cubic yttrium(III) oxide, Y-site Cu (Cu_Y), charge +1, spin 1/2, on the Y site with 6 O at a mean 2.28 Å, about C1 symmetry, nucleus: Y with 6 O at 2.21 to 2.44 Å, 2.33 Å from the atom with the most spin
functional: DD-PBE0 on HSE06 geometries
remark: hardly checked against measurements for such a metal; the isotropic part lacks core polarization
isotropic part of the ⁸⁹Y hyperfine tensor: 6.01 MHz
A_dip(⁸⁹Y) (A∥ = A_iso + 2A_dip): 0.20 MHz